DFT results

When MgZnO2 (space group I41/amd) is calculated with WC, the volume per atom is 9.6 A^3/atom. We ran vdW-DF-C09 on ordered AlTe0.5Se0.25S0.25 (space group No. 160) and found that its theoretical Eg is 0.90 eV. When ZnIn2Se4 (defect chalcopyrite, I-4) is measured, the density is 5.44 g/cm³. We ran r2SCAN on ZnIn2Se4 (space group No. 227) and found that its density is 5.819 g/cm³, its average distance from each atom to its closest neighbor is 2.570 Å, its unit cell dimension a is 11.17 Å and its average Zn-site bond length (4 nearest neighbors) is 2.499 Å. When Rb2YSbTe4 (space group P2/m) is calculated with PBEsol (remark: doubtful), the effective mass of electrons is 0.20 m_0. We ran RPA@PBEsol on Fe2PdAl3 (space group P-3m1) (remark: doubtful: it includes the strain energy of another functional's geometry) and found that its enthalpy of formation is -0.44 eV per atom. We ran r2SCAN on Nb4PdAg (space group No. 65) and found that its density is 9.459 g/cm³, its average distance from each atom to its closest neighbor is 2.784 Å, its unit cell dimension a is 3.505 Å, its lattice parameter b is 13.57 Å, its unit-cell edge length c is 4.327 Å and its average Nb-site bond length (12 nearest neighbors) is 2.927 Å. We ran PET-MAD-S 1.6 (machine-learned potential) on BaZn3In (space group No. 107) and found that its lowest zone-centre optic mode frequency (negative when imaginary) is 29.40 cm^-1. When AgHg2BSe2S2 (space group Pmn21) is calculated with PBEsol, the direction-averaged hole mass mh (harmonic mean) is 0.136 m_0, the Voigt–Reuss–Hill shear modulus is 20.98 GPa, the aggregate Young's modulus Y (VRH) is 56.87 GPa, the highest Γ-point phonon frequency of the simulation cell is 657.6 cm^-1, the formation energy referenced to the Pmn21 phases of AgHg2BS4 and AgHg2BSe4 is -7.466 meV per atom and the Poisson's ratio (Hill) is 0.355.